Calculated properties

At the HSE06 level, a defect pair of beryllium on a lattice site and beryllium on a lattice site (BeC–BeC) in cubic diamond (carbon) (charge 0, spin 1, about C3v symmetry, nucleus: C with 3 C at 1.50 to 1.57 Å and 1 Be at 1.60 Å, 2.99 Å from the atom with the most spin, mean of 3 alike) shows a smallest-magnitude principal value of the ¹³C hyperfine tensor of 6.24 MHz, a ¹³C hyperfine tensor eigenvalue with the second-largest absolute value of 6.27 MHz, an A(¹³C) principal value (largest in magnitude) of 20.5 MHz and a core-polarization contribution to the ¹³C isotropic hyperfine coupling constant of -5.40 MHz.